P43212 SiO2(101) on Fm-3m MgSe(100) was studied in r2SCAN+rVV10, where its work of separation equals 1.41 J/m², its shortest distance across equals 1.85 Å and its interface dipole equals 1.06 eV.
Within r2SCAN+rVV10, cubic CdF<sub>2</sub>(110)/rhombohedral GeTe(11-20) is found to have a work of separation of 0.625 J/m², a shortest distance across of 1.87 Å and an interface dipole of -0.689 eV.
cubic TaC(100)/monoclinic LuNbO<sub>4</sub>(110) was studied in r2SCAN+rVV10 (remark: this method failed a lab check: work of separation), where its work of separation equals 1.10 J/m².
Within r2SCAN+rVV10, cubic Ag(100)/monoclinic Ba<sub>2</sub>ZnO<sub>3</sub>(001) (remark: this method failed a lab check: work of separation) is found to have a work of separation of 0.808 J/m².
orthorhombic Cu<sub>2</sub>MgSiSe<sub>4</sub>(010)/hexagonal LaBr<sub>3</sub>(10-10) was studied in r2SCAN+rVV10, where its work of separation equals 0.212 J/m², its shortest distance across equals 3.17 Å and its interface dipole equals 0.0838 eV.
Within r2SCAN+rVV10, cubic K<sub>2</sub>O(111)/cubic Si(100), coincidence cell 3 is found to have a work of separation of 1.85 J/m², a shortest distance across of 1.65 Å and an interface dipole of -4.94 eV.
hexagonal Re(0001)/trigonal Sm<sub>2</sub>O<sub>2</sub>Se(01-11) was studied in r2SCAN+rVV10 (remark: this method failed a lab check: work of separation), where its work of separation equals 1.54 J/m².
Within r2SCAN+rVV10, R-3 CaPdF6(01-12) on Fm-3m CaF2(110) is found to have a work of separation of 0.529 J/m², a shortest distance across of 2.20 Å and an interface dipole of 1.48 eV.
orthorhombic Ca<sub>3</sub>VN<sub>3</sub>(001)/cubic ZnSe(110) was studied in r2SCAN+rVV10, where its work of separation equals 1.11 J/m², its shortest distance across equals 2.04 Å and its interface dipole equals -1.28 eV.
Within r2SCAN+rVV10, I4/mmm WSi2(001) on Fm-3m TaN(100), fit 2 is found to have a work of separation of 2.78 J/m², a shortest distance across of 2.54 Å and a contact potential of 1.45 eV.
cubic LaPd<sub>3</sub>(111)/cubic PrMg<sub>2</sub>(111) was studied in r2SCAN+rVV10, where its work of separation equals 2.51 J/m², its shortest distance across equals 2.81 Å and its contact potential equals 0.450 eV.
Within r2SCAN+rVV10, bilayer Sb2Te2Se (remark: this method failed a lab check: work of separation) is found to have a work of separation of 0.314 J/m².